hydroxylated low-quartz SiO2(0001) with 9.7 geminal Si-OH per nm², etch step (*O)2SiF2 + HCOOH(g) → (*O)SiF2(OCHO) + *OH (HCOOH breaking the Si-O back bond), 1.44 nm² cell / r2SCAN+rVV10 / qTS(Si) of the reacting atom (Bader) 3.36 e / qTS(H) of the reacting atom (Bader) 0.64 e